Pd-Ag-Sn compound Pd₈AgSn₂ (#71); r2SCAN; density of states at the Fermi level 0.33 per eV per atom
strontium palladium arsenide (Sr₂Pd₆As₅) (#139); r2SCAN; volume per atom 19.1 Å3/atom
calcium indium sulfide (Ca₂InS₄) (#2); r2SCAN; average Bader charge of Ca 1.53 e; average Bader charge of In 1.36 e; average Bader charge of S -1.11 e
Y-Zr-Al compound YZr₂Al₂ (#127); r2SCAN; minimum Al–Al interatomic distance 2.65 angstrom; first-neighbor distance r(Zr–Al) 2.89 angstrom; first-neighbor distance r(Y–Al) 3.19 angstrom
VSiTe3 (P-1); r²SCAN+rVV10; V atomic magnetic moment μ(V) 2.10 μB
palladium tin antimonide (Pd₈Sn₂Sb) (#71); r2SCAN; ħω_p 4.43 eV; root-mean-square Fermi velocity 5.73 ×10⁵ m/s; bulk resistivity × electron mean free path 15.9 ×10⁻¹⁶ Ω m²; plasma frequency along the direction where it is lowest 3.95 eV; maximum plasma energy ħω_p 4.70 eV; resistivity scaling figure of merit ρλ for the best axis 14.1 ×10⁻¹⁶ Ω m²
Bi1 Cr1 O8 P2 (#164); r²SCAN+U; average Bader charge of Bi 2.15 e; average Bader charge of Cr 2.03 e; average Bader charge of P 3.90 e; average Bader charge of O -1.50 e
Y-Cr-Ir compound Y₂CrIr₃ (#166); r2SCAN (remark: With all its spins parallel, the crystal lies 25 meV per spin above this order in r2SCAN, which is far less than in the model. So its spins don't follow the model, and none of these values can be relied on); θCW -291 K
Zr3PdAu2Al3 (P-62m); r2SCAN; Pd quadrupolar coupling constant CQ (absolute value) 67.7 MHz; highest Pd NQR frequency 20.3 MHz; Al-site Vzz 0.80 ×10²¹ V/m²; ηQ(Al) 0.31; Al quadrupolar coupling constant CQ (absolute value) 2.84 MHz; highest Al NQR frequency 0.836 MHz
zinc rhodium fluoride (ZnRhF₆) (#163); r²SCAN shifted to the HSE06 gap; computed optical absorption onset relative to Eg 0.04 eV; direct-transition absorption onset at α = 10 × 10⁴ cm⁻¹ 3.37 eV; direct absorption coefficient at 589 nm 0.00 per μm; theoretical maximum power conversion efficiency of a 0.5 μm thick solar cell from direct absorption 7.9 %
rubidium potassium actinium chloride (Rb₂KAcCl₆) (#14); r²SCAN+rVV10; computed VBM–CBM gap 5.94 eV
Mg2Ni3Ga4 (Fmmm); r2SCAN; Ga quadrupolar coupling constant CQ (absolute value) 30.6 MHz; highest Ga NQR frequency 15.9 MHz
bismuth vanadium oxide (BiV₅O₁₀) (#1); r²SCAN+U; magnetic polarization J 0.45 T
potassium manganese oxide (K₃Mn₂O₈) (#12); r²SCAN+U; worst-axis ρ0λ 318 ×10⁻¹⁶ Ω m²; current spin polarisation P 100 %
lanthanum manganese rhodium arsenide (La₂MnRh₃As₄) (#115); r2SCAN; ⟨V_Bader⟩(La) 21.2 Å3; ⟨V_Bader⟩(Mn) 13.4 Å3; ⟨V_Bader⟩(Rh) 18.9 Å3; ⟨V_Bader⟩(As) 19.3 Å3
Cu-Au-Ga compound CuAu₆Ga (#139); r2SCAN; Cu 3d electron count per atom (filled states) 9.8; EF-referenced center of mass of the occupied Cu 3d partial DOS -2.71 eV; Au 5d electron count per atom (filled states) 9.7; EF-referenced center of mass of the occupied Au 5d partial DOS -4.61 eV; Ga 4s electron count per atom (filled states) 1.4; EF-referenced center of mass of the occupied Ga 4s partial DOS -7.29 eV
SiSe (Cmc21); r²SCAN+rVV10; Pugh's ratio B/G 1.45; longitudinal sound velocity 3.98 km s⁻¹; transverse elastic wave velocity vt 2.39 km s⁻¹; mean sound velocity vm 2.64 km s⁻¹; Debye temperature TD 271 K; minimum lattice thermal conductivity 0.58 W/m-K
V-Cr-Co compound V₄Cr₃Co (#47); r2SCAN; d ln μ/d ln V of the magnetic moment μ 5.29; incompressibility K 135 GPa
strontium magnesium gallium silicide (SrMgGa₂Si) (#44); r2SCAN; volume per atom 21.6 Å3/atom
Sr2SnS4 (P21/c); r²SCAN+rVV10; me* (DOS) 0.42 m0; effective density of states in the conduction band at 300 K 6.8e+18 cm⁻³; spacing of the two lowest CBs 0.28 eV; effective mass (holes) 8.5 m0; hole density-of-states effective mass 8.9 m0; Nv at 300 K 6.7e+20 cm⁻³
Zr-Ni-Zn compound ZrNi₄Zn (#216); r2SCAN; Zr-site Vzz 0.00 ×10²¹ V/m²; Ni-site Vzz -4.13 ×10²¹ V/m²; ηQ(Ni) 0.00; Ni quadrupolar coupling constant CQ (absolute value) 16.2 MHz; highest Ni NQR frequency 8.08 MHz; Zn-site Vzz 0.00 ×10²¹ V/m²
LaCe2CuN4 (Cmcm); r2SCAN; volume per atom 15.0 Å3/atom
copper gold aluminum antimonide (Cu₂Au₄AlSb) (#166); r2SCAN; density of states at the Fermi level 0.32 per eV per atom
hafnium tin carbide (Hf₆SnC) (#148); r2SCAN; real part ε1 of the complex permittivity for 633 nm light 4.6; imaginary part of the dielectric function at 633 nm 21